Calculated properties

Task: estimate the r2SCAN meta-GGA result for LaPt2Al2 in I4/mmm, No. 139.
Answer: Fermi-level density of states g(EF) in the presence of SOC 0.61 per eV per atom and cohesive energy with SOC 5.46 eV per atom